With r2SCAN meta-GGA, we obtain for VRh3Pt12 (space group P4/mmm) a maximum ρλ over the transport axes of 10.1 ×10⁻¹⁶ Ω m² and a spin polarization of the current of -9 %.

Calculations on Sc4MgAg3 (space group Pmmm) with r2SCAN meta-GGA yield a maximum ρλ over the transport axes of 16.0 ×10⁻¹⁶ Ω m².